Simulation summary

r²SCAN+rVV10 run on hexagonal CaSb3Zn3 [P63/m] finished: E_f = -0.27 eV/atom
r²SCAN+U run on LiAgPuO4 [Imma] finished: E_f = -2.03 eV/atom